DFT results

compound, system, functional, remark, work function of the unfunctionalized surface [eV]
"bare CoSi2(111), ending in a Si-Co-Si trilayer", "ordered monolayer of the carboxylic acid C19H38O2 (R-COOH → RCOO* + ½ H2, R = octadecyl), grafting density 5.47 molecules/nm², 2 per simulation cell", optB88-vdW on rev-vdW-DF2 geometries, not checked against measurements; noisy by about 0.05 eV, 5.31
unmodified platinum (111), "ordered monolayer of the phosphonic acid C12H27O3P (R-PO(OH)2 → RPO3H* + ½ H2, R = dodecyl), grafting density 5 molecules/nm², 1 per simulation cell", BEEF-vdW on rev-vdW-DF2 geometries, not checked against measurements, 5.92
bare Ir(111), "ordered monolayer of the phosphonic acid C11H25O3P (R-PO(OH)2 → RPO3H* + ½ H2, R = undecyl), 5.24 molecules per nm², 1 per cell", r²SCAN+rVV10 on rev-vdW-DF2 geometries, not checked against measurements, 5.64
unmodified aluminum (111), "ordered monolayer of the phosphonic acid C7H9O3P (R-PO(OH)2 → RPO3H* + ½ H2, R = benzyl), grafting density 4.84 molecules/nm², 2 per simulation cell", optB88-vdW on rev-vdW-DF2 geometries, not checked against measurements; noisy by about 0.05 eV, 4.21
pristine Ta-terminated θ-TaN (0001) surface, "ordered monolayer of the phosphonic acid C8H19O3P (R-PO(OH)2 → RPO3H* + ½ H2, R = octyl), grafting density 4.48 molecules/nm², 1 per simulation cell", optB88-vdW on rev-vdW-DF2 geometries, not checked against measurements; noisy by about 0.05 eV, 5.27
unmodified copper (100), "ordered monolayer of the carboxylic acid C13H10O2 (R-COOH → RCOO* + ½ H2, R = biphenyl-4-yl), grafting density 5.26 molecules/nm², 2 per simulation cell", optB88-vdW on rev-vdW-DF2 geometries, not checked against measurements; noisy by about 0.05 eV, 4.84
unmodified ruthenium (0001), "ordered monolayer of the thiol C6HF5S (R-SH → RS* + ½ H2, R = pentafluorophenyl), grafting density 3.17 molecules/nm², 2 per simulation cell", optB88-vdW on rev-vdW-DF2 geometries, not checked against measurements; noisy by about 0.05 eV, 5.32
clean β-Mo₂N(001), "ordered monolayer of the carboxylic acid C19H38O2 (R-COOH → RCOO* + ½ H2, R = octadecyl), grafting density 3.69 molecules/nm², 2 per simulation cell", rev-vdW-DF2, not checked against measurements; r2SCAN+rVV10's magnetism here may be an artefact, 4.13
unmodified tantalum (110), "ordered monolayer of the thiol C7H8S (R-SH → RS* + ½ H2, R = benzyl), grafting density 3.72 molecules/nm², 2 per simulation cell", rev-vdW-DF2, not checked against measurements, 5.00
"bare WC(0001), ending in W", "ordered monolayer of the carboxylic acid C11H5F17O2 (R-COOH → RCOO* + ½ H2, R = 1H,1H,2H,2H-perfluorodecyl), grafting density 3.42 molecules/nm², 1 per simulation cell", r²SCAN+rVV10 on rev-vdW-DF2 geometries, not checked against measurements, 5.14
unmodified silver (111), "ordered monolayer of the phosphonic acid C4H11O3P (R-PO(OH)2 → RPO3* + H2, R = butyl), grafting density 4.63 molecules/nm², 1 per simulation cell", optB88-vdW on rev-vdW-DF2 geometries, not checked against measurements; noisy by about 0.05 eV, 4.78
unmodified niobium (110), "ordered monolayer of the carboxylic acid C13H26O2 (R-COOH → RCOO* + ½ H2, R = dodecyl), grafting density 4.34 molecules/nm², 1 per simulation cell", rev-vdW-DF2, not checked against measurements, 4.68
clean RuO₂(110), "ordered monolayer of the amine C4H11N (R-NH2 → RNH2*, R = butyl), grafting density 5.1 molecules/nm², 2 per simulation cell", r²SCAN+rVV10 on rev-vdW-DF2 geometries, not checked against measurements; r2SCAN+rVV10's magnetism here may be an artefact, 5.61
bare Mo(110), "ordered monolayer of the thiol C6HF5S (R-SH → RS* + ½ H2, R = pentafluorophenyl), 2.86 molecules per nm², 1 per cell", BEEF-vdW on rev-vdW-DF2 geometries, not checked against measurements, 4.79
clean TiN(100), "ordered monolayer of C6H6O (R-OH → RO* + ½ H2, R = phenyl), grafting density 3.2 molecules/nm², 2 per simulation cell", r²SCAN+rVV10 on rev-vdW-DF2 geometries, not checked against measurements, 2.79
unmodified gold (111), "ordered monolayer of the alkyne C8H6 (R-C≡CH → RCC* + ½ H2, R = phenyl), grafting density 4.58 molecules/nm², 2 per simulation cell", optB88-vdW on rev-vdW-DF2 geometries, not checked against measurements; noisy by about 0.05 eV; without the herringbone reconstruction, 5.50
unmodified rhodium (111), "ordered monolayer of the thiol C6H5F9S (R-SH → RS* + ½ H2, R = 1H,1H,2H,2H-perfluorohexyl), grafting density 2.68 molecules/nm², 1 per simulation cell", optB88-vdW on rev-vdW-DF2 geometries, not checked against measurements; noisy by about 0.05 eV, 5.46
clean RuAl(110), "ordered monolayer of the thiol C11H25NS (R-SH → RS* + ½ H2, R = 11-aminoundecyl), grafting density 3.19 molecules/nm², 2 per simulation cell", optB88-vdW on rev-vdW-DF2 geometries, not checked against measurements; r2SCAN+rVV10's magnetism here may be an artefact; noisy by about 0.05 eV, 4.92
unmodified titanium (0001), "ordered monolayer of the carboxylic acid C13H26O2 (R-COOH → RCOO* + ½ H2, R = dodecyl), grafting density 5.39 molecules/nm², 2 per simulation cell", r²SCAN+rVV10 on rev-vdW-DF2 geometries, not checked against measurements; r2SCAN+rVV10's magnetism here may be an artefact, 4.62
unmodified nickel (111), "ordered monolayer of the phosphonic acid C18H39O3P (R-PO(OH)2 → RPO3* + H2, R = octadecyl), grafting density 4.81 molecules/nm², 1 per simulation cell", optB88-vdW on rev-vdW-DF2 geometries, not checked against measurements; noisy by about 0.05 eV, 5.38
"bare tetragonal W2N(001), of the β-Mo2N type", "ordered monolayer of the thiol C10H5F17S (R-SH → RS* + ½ H2, R = 1H,1H,2H,2H-perfluorodecyl), 3.64 molecules per nm², 2 per cell", r²SCAN+rVV10 on rev-vdW-DF2 geometries, not checked against measurements, 3.92